With rVV10, we obtain for Pd_Si in orthorhombic SiSe2 (1 in 16) a substitution energy of 2.09 eV.
With DFT-LDA, we obtain for Sn_Bi in Zr6FeBi2 in P31m, trigonal (1 in 6) (remark: doubtful: it includes the strain energy of another functional's geometry) a substitution energy of -0.17 eV.